4H-SiC [P6_3mc], Bi incorporated on the C sublattice (BiC), 4H polytype, hexagonal (h) C site, charge +1, no free-carrier scattering, 1e20 defects/cm³, averaged over directions / PBEsol (partly with r²SCAN force constants) + T-matrix and Boltzmann transport (remark: the same calculation in r2SCAN missed its lab check on dopants that give free carriers; the defect's scattering is probably a little low; from a small supercell, whose images affect the defect strongly) / lattice thermal conductivity at 200 K 149 W/(m K) / lattice thermal conductivity at 400 K 96.9 W/(m K) / lattice thermal conductivity at 600 K 73.7 W/(m K)